DFT results

According to PW91, trigonal AuGaPAs [P3m1, trigonal] (lattice fixed to that of InGaPAs) has a density of states within about 0.2 eV of the Fermi level of 0.835 states/eV per atom and a mean Fermi velocity of 3.732 10⁵ m/s.

According to DFT (PBE), D022 niobium trialuminide [I4/mmm, tetragonal] (at 10 gigapascals) (remark: doubtful) has a density of states within about 0.2 eV of the Fermi level of 0.122 states/eV per atom.

According to DFT (PBEsol), tetragonal Ta2HfC3 [I4/mmm, tetragonal] has a density of states within about 0.2 eV of the Fermi level of 0.284 states/eV per atom, a shear modulus (Hill average) of 223.8 GPa, a Young's modulus (Hill average) of 542.0 GPa, an elastic constant C11 of 586.8 GPa, an elastic constant C12 of 223.1 GPa and an elastic constant C13 of 121.8 GPa.

At the DFT (LDA) level, hexagonal SrZn5 [P6/mmm, hexagonal] shows a density of states within about 0.2 eV of the Fermi level of 0.384 states/eV per atom.

According to DFT (PBE), trigonal TiW2 [P-3m1, trigonal] has a density of states within about 0.2 eV of the Fermi level of 1.068 states/eV per atom and a mean Fermi velocity of 3.642 10⁵ m/s.

At the DFT (PBE) level, hexagonal W2TaC3 [P-6m2, hexagonal] shows a density of states within about 0.2 eV of the Fermi level of 0.358 states/eV per atom.

According to DFT (PBE), TiAgCuRu [P4mm] (on the lattice of TiAgCuAl) has a density of states within about 0.2 eV of the Fermi level of 0.812 states/eV per atom and a mean Fermi velocity of 3.217 10⁵ m/s.

According to DFT (PBEsol), kotulskite (PdTe) [P63/mmc] (-3.6% uniaxial strain along [0001], other dimensions held) has a density of states within about 0.2 eV of the Fermi level of 0.483 states/eV per atom, a mean Fermi velocity of 6.277 10⁵ m/s, a Drude plasma energy (mean over directions) of 6.334 eV, a Drude plasma energy (in the basal plane) of 5.835 eV, a Drude plasma energy (along c) of 7.229 eV and a resistivity times mean free path, ρλ (mean over directions) of 8.980 10⁻¹⁶ Ω m².